Simulation summary

formula	space group	theory	E_form [eV per atom]
Y2Co3Al	R-3m, #166	r²SCAN	-0.21
KAg2In3	P6/mmm, #191	r²SCAN	-0.11
Mg8PdPt2	Immm, #71	r²SCAN	-0.57
TbB12 (terbium dodecaboride)	Fm-3m, #225	r²SCAN	-0.27
LuFe10Si2	C2/m, #12	r²SCAN	-0.19
Ca2(CN2)F2	P-3m1, #164	HSE	-2.25
Y2ThN	Immm, #71	r²SCAN+rVV10	-0.84
Al5Sb3Te3	Pmm2, #25	r²SCAN	-0.39